Computed values

According to HSE06 ΔSCF on r2SCAN+rVV10 geometries, an F atom (bonded to Hf of the surface) of reacted F2 (split into 2 × F (on Hf)) on bare m-HfO2(001) surface (0.95 nm⁻² coverage) (remark: not checked against measurements; the surface is metastable, as it has a lower form; other products may be lower) has a F 1s BE shift (reference: F attached to F in F2 vapor) of -6.90 eV.